Simulation summary

Q: What does DFT-PBEsol give for Au3 Pt2 in #166?
A: The E_f is 0.02 eV/atom.

Q: What does PBEsol+DMFT give for a neutral missing Zn atom in C1 Fe3 Zn1 in #221 (35-atom cell)?
A: The largest persistent d-electron local moment in the paramagnet is 1.442 μB and the maximum short-time (τ = 0) d-shell moment is 2.149 μB.